Calculated properties

With HSE06 on r2SCAN geometries, we obtain for a Zn atom (bonded to 4 O; 3.49 Å from the defect) at interstitial H (charge +1; as a hydroxyl; nearest metals In at 2.4 Å, Zn at 2.4 Å, In at 2.7 Å, Zn at 2.7 Å and In at 2.7 Å) in non-crystalline In-Zn oxide of metal composition In:Zn = 1:1 (remark: such values missed their lab check; a learned potential made the glass; the sign means little, as η is near 1) a quadrupole coupling C_Q of ⁶⁷Zn of -13.5 MHz.
Calculations on a Zn atom (bonded to 4 O at 1.91 to 2.15 Å) in non-crystalline Ga-Zn oxide of metal composition Ga:Zn = 1:2 (defect-free, quenched sample 5) with HSE06 on r2SCAN geometries (remark: such values missed their lab check; a learned potential made the glass; the sign means little, as η is near 1) yield a quadrupole coupling C_Q of ⁶⁷Zn of 24.8 MHz.
With LAK on r2SCAN geometries, we obtain for a Zn atom (bonded to 5 O; 2.87 Å from the defect) at interstitial H (charge -1; as a hydroxyl; nearest metals Zn at 2.3 Å, Ga at 2.4 Å, Ga at 2.5 Å, Ga at 2.7 Å and Ga at 2.8 Å) in non-crystalline Ga-Zn oxide of metal composition Ga:Zn = 2:1 (remark: such values missed their lab check; a learned potential made the glass; metals trap two of the electrons; includes a lasting rearrangement of the glass) a quadrupole coupling C_Q of ⁶⁷Zn of 13.5 MHz.
With r2SCAN, we obtain for a Zn atom (bonded to 4 O; 2.76 Å from the defect) at interstitial H (charge +1; as a hydroxyl; nearest metals Ga at 2.5 Å, Ga at 2.5 Å, Zn at 2.6 Å, In at 2.7 Å and In at 2.7 Å) in a-InGaZnO (In:Ga:Zn = 2:1:2) (remark: such values missed their lab check; a learned potential made the glass; includes a lasting rearrangement of the glass) a quadrupole coupling C_Q of ⁶⁷Zn of 13.8 MHz and a field-gradient asymmetry η of 0.81.
With r2SCAN, we obtain for a Zn atom (bonded to 4 O; to 5 O without the defect; 2.53 Å from the defect) at an O vacancy with one H 3.4 Å away (charge -1; as H on metal; the missing O was bonded to 2 In, 1 Ga and 1 Zn; the metals nearest to the vacant site are In at 1.9 Å, In at 1.9 Å, In at 2.5 Å, Zn at 2.5 Å and Ga at 3.3 Å) in a-InGaZnO (In:Ga:Zn = 3:1:1) (remark: such values missed their lab check; a learned potential made the glass; metals trap two of the electrons, and in HSE06 such forms are almost never as stable as charge +1) a quadrupole coupling C_Q of ⁶⁷Zn of 33.7 MHz and a field-gradient asymmetry η of 0.37.
With HSE06 on r2SCAN geometries, we obtain for a Zn atom (bonded to 4 O at 1.91 to 2.09 Å) in amorphous Ga-Zn oxide (Ga:Zn = 1:1) (defect-free, quenched sample 5) (remark: such values missed their lab check; a learned potential made the glass) a quadrupole coupling C_Q of ⁶⁷Zn of 23.0 MHz.
Calculations on a Zn atom (bonded to 4 O at 1.87 to 2.14 Å) in non-crystalline Ga-Zn oxide of metal composition Ga:Zn = 1:5 (defect-free, quenched sample 6) with HSE06 on r2SCAN geometries (remark: such values missed their lab check; a learned potential made the glass) yield a quadrupole coupling C_Q of ⁶⁷Zn of 35.0 MHz.
With HSE06 on r2SCAN geometries, we obtain for a Zn atom (bonded to 5 O; 3.51 Å from the defect) at an O vacancy holding one H (charge -1; as H on metal; the missing O was bonded to 1 Ga and 2 Zn; nearest metals Ga at 1.8 Å, Zn at 1.9 Å, Zn at 2.5 Å, Ga at 2.9 Å and Zn at 3.4 Å) in a-InGaZnO (In:Ga:Zn = 1:3:6) (remark: such values missed their lab check; a learned potential made the glass; it may ionize in a larger cell; metals trap two of the electrons, and in HSE06 such forms are almost never as stable as charge +1) a quadrupole coupling C_Q of ⁶⁷Zn of 17.8 MHz.
Calculations on a Zn atom (bonded to 5 O at 1.93 to 2.24 Å) in amorphous In-Zn oxide (In:Zn = 1:2) (defect-free, quenched sample 7) with r2SCAN (remark: such values missed their lab check; a learned potential made the glass) yield a quadrupole coupling C_Q of ⁶⁷Zn of -28.6 MHz and a field-gradient asymmetry η of 0.74.
Calculations on a Zn atom (bonded to 4 O; 3.45 Å from the defect) at interstitial H (charge -1; as H on metal; nearest metals Ga at 1.6 Å, Zn at 1.8 Å, Ga at 3.1 Å, In at 3.2 Å and Ga at 3.3 Å) in a-InGaZnO (In:Ga:Zn = 1:3:2) with r2SCAN (remark: such values missed their lab check; a learned potential made the glass; usually not the lowest form at this charge) yield a quadrupole coupling C_Q of ⁶⁷Zn of -21.2 MHz and a field-gradient asymmetry η of 0.61.
With LAK on r2SCAN geometries, we obtain for a Zn atom (bonded to 4 O; 2.83 Å from the defect) at interstitial H (charge -1; as a hydroxyl; nearest metals Zn at 2.3 Å, Zn at 2.4 Å, Ga at 2.6 Å, Zn at 2.8 Å and Ga at 3.1 Å) in a-InGaZnO (In:Ga:Zn = 1:2:1) (remark: such values missed their lab check; a learned potential made the glass; metals trap two of the electrons, and in HSE06 such forms are almost never as stable as charge +1) a quadrupole coupling C_Q of ⁶⁷Zn of 20.6 MHz.
With HSE06 on r2SCAN geometries, we obtain for a Zn atom (bonded to 3 O; to 4 O without the defect; 1.78 Å from the defect) at an O vacancy (charge 0; the missing O was bonded to 4 Zn; nearest metals Zn at 1.6 Å, Zn at 1.8 Å, Zn at 1.8 Å, Zn at 2.2 Å and Zn at 2.7 Å) in non-crystalline In-Zn oxide of metal composition In:Zn = 1:5 (remark: such values missed their lab check; a learned potential made the glass; it may ionize in a larger cell) a quadrupole coupling C_Q of ⁶⁷Zn of 13.0 MHz.
Calculations on a Zn atom (with a share of the trapped electrons; neighbours O at 1.99, 2.06 and 2.17 Å; nearest metal Zn at 2.43 Å; 1.6 Å from the defect) at an O vacancy with one H 2.4 Å away (charge -1; as H on metal; the missing O was bonded to 1 In and 2 Zn; the metals nearest to the vacant site are Zn at 1.5 Å, Zn at 1.6 Å, In at 2.4 Å, Zn at 2.8 Å and Zn at 2.9 Å) in amorphous In-Ga-Zn oxide (In:Ga:Zn = 5:1:6) with HSE06 on r2SCAN geometries (remark: such values missed their lab check; a learned potential made the glass; it may ionize in a larger cell; metals trap two of the electrons, and in HSE06 such forms are almost never as stable as charge +1) yield a quadrupole coupling C_Q of ⁶⁷Zn of -24.3 MHz and a field-gradient asymmetry η of 0.55.
With r2SCAN, we obtain for a Zn atom (bonded to 5 O at 1.96 to 2.47 Å) in amorphous In-Ga-Zn oxide (In:Ga:Zn = 3:2:1) (defect-free, quenched sample 4) (remark: such values missed their lab check; a learned potential made the glass) a quadrupole coupling C_Q of ⁶⁷Zn of 12.6 MHz and a field-gradient asymmetry η of 0.41.
Calculations on a Zn atom (bonded to 4 O; 3.49 Å from the defect) at interstitial H (charge -1; as a hydroxyl; nearest metals In at 2.6 Å, In at 2.8 Å, In at 2.8 Å, In at 2.8 Å and In at 3.2 Å) in non-crystalline In-Zn oxide of metal composition In:Zn = 2:1 with r2SCAN (remark: such values missed their lab check; a learned potential made the glass; it may ionize in a larger cell; metals trap two of the electrons, and in HSE06 such forms are almost never as stable as charge +1; includes a lasting rearrangement of the glass) yield a quadrupole coupling C_Q of ⁶⁷Zn of 27.2 MHz and a field-gradient asymmetry η of 0.55.
Calculations on a Zn atom (bonded to 4 O; 3.24 Å from the defect) at interstitial H (charge -1; as a hydroxyl; nearest metals Ga at 2.5 Å, Ga at 2.8 Å, Ga at 2.8 Å, Ga at 2.8 Å and Zn at 3.2 Å) in non-crystalline Ga-Zn oxide of metal composition Ga:Zn = 5:1 with LAK on r2SCAN geometries (remark: such values missed their lab check; a learned potential made the glass; metals trap two of the electrons) yield a quadrupole coupling C_Q of ⁶⁷Zn of 25.3 MHz.
With LAK on r2SCAN geometries, we obtain for a Zn atom (bonded to 4 O; 2.34 Å from the defect) at interstitial H (charge -1; as a hydroxyl; nearest metals Zn at 2.3 Å, Zn at 2.4 Å, In at 3.0 Å, Ga at 3.0 Å and In at 3.0 Å) in amorphous InGaZnO4 (cooled at 270 K/ps) (remark: such values missed their lab check; a learned potential made the glass; metals trap two of the electrons, and in HSE06 such forms are almost never as stable as charge +1) a quadrupole coupling C_Q of ⁶⁷Zn of 22.0 MHz.
Calculations on a Zn atom (bonded to 4 O; 3.31 Å from the defect) at interstitial H (charge +1; as a hydroxyl; nearest metals Zn at 2.4 Å, Ga at 2.4 Å, Zn at 2.6 Å, In at 2.7 Å and Ga at 3.3 Å) in a-InGaZnO (In:Ga:Zn = 1:1:4) with LAK on r2SCAN geometries (remark: such values missed their lab check; a learned potential made the glass; includes a lasting rearrangement of the glass) yield a quadrupole coupling C_Q of ⁶⁷Zn of -13.0 MHz.
Calculations on a Zn atom (bonded to 4 O; to 5 O without the defect; 2.19 Å from the defect) at an O vacancy holding one H (charge -1; as H on metal; the missing O was bonded to 3 In and 1 Zn; nearest metals In at 1.8 Å, In at 2.1 Å, Zn at 2.2 Å, In at 2.3 Å and Ga at 3.2 Å) in a-InGaZnO (In:Ga:Zn = 2:1:1) with LAK on r2SCAN geometries (remark: such values missed their lab check; a learned potential made the glass; it may ionize in a larger cell; metals trap two of the electrons, and in HSE06 such forms are almost never as stable as charge +1) yield a quadrupole coupling C_Q of ⁶⁷Zn of 44.4 MHz.
Calculations on a Zn atom (bonded to 4 O; 2.08 Å from the defect) at an O vacancy (charge 0; the missing O was bonded to 1 Ga and 2 Zn; nearest metals Ga at 1.4 Å, Zn at 1.5 Å, Zn at 2.1 Å, Zn at 3.1 Å and In at 3.5 Å) in a-InGaZnO (In:Ga:Zn = 2:1:3) with r2SCAN (remark: such values missed their lab check; a learned potential made the glass) yield a quadrupole coupling C_Q of ⁶⁷Zn of 14.9 MHz and a field-gradient asymmetry η of 0.45.
Calculations on a Zn atom (bonded to 4 O; 3.00 Å from the defect) at an O vacancy with one H 4.0 Å away (charge -1; as H on metal; the missing O was bonded to 2 In and 2 Zn; the metals nearest to the vacant site are In at 1.3 Å, In at 1.7 Å, In at 2.8 Å, Zn at 3.8 Å and Ga at 3.8 Å) in a-InGaZnO (In:Ga:Zn = 3:1:2) with r2SCAN (remark: such values missed their lab check; a learned potential made the glass; metals trap two of the electrons, and in HSE06 such forms are almost never as stable as charge +1) yield a quadrupole coupling C_Q of ⁶⁷Zn of -10.3 MHz and a field-gradient asymmetry η of 0.37.
With HSE06 on r2SCAN geometries, we obtain for a Zn atom (bonded to 4 O; 3.24 Å from the defect) at interstitial H (charge +1; as a hydroxyl; nearest metals In at 2.5 Å, In at 2.6 Å, In at 2.7 Å, In at 2.8 Å and In at 3.2 Å) in non-crystalline In-Zn oxide of metal composition In:Zn = 5:1 (remark: such values missed their lab check; a learned potential made the glass) a quadrupole coupling C_Q of ⁶⁷Zn of -14.1 MHz.
With r2SCAN, we obtain for a Zn atom (bonded to 4 O; 1.93 Å from the defect) at an O vacancy (charge 0; the missing O was bonded to 1 In and 2 Zn; nearest metals Zn at 1.9 Å, Zn at 2.0 Å, Ga at 2.7 Å, In at 2.7 Å and Zn at 3.5 Å) in a-InGaZnO (In:Ga:Zn = 1:1:2) (remark: such values missed their lab check; a learned potential made the glass) a quadrupole coupling C_Q of ⁶⁷Zn of 24.4 MHz and a field-gradient asymmetry η of 0.69.
Calculations on a Zn atom (bonded to 4 O; 3.82 Å from the defect) at interstitial H (charge +1; as a hydroxyl; nearest metals Zn at 2.4 Å, In at 2.5 Å, Zn at 2.5 Å, In at 2.6 Å and Zn at 3.0 Å) in amorphous In-Zn oxide (In:Zn = 1:3) with r2SCAN (remark: such values missed their lab check; a learned potential made the glass) yield a quadrupole coupling C_Q of ⁶⁷Zn of -15.6 MHz and a field-gradient asymmetry η of 0.86.